1. BST 50/50 (space group R3m): MACE-MPA-0 (machine-learned potential) heat of formation -3.26 eV atom⁻¹
2. Sn₂SiGeO₈ (space group Imm2): PBEsol heat of formation -1.95 eV atom⁻¹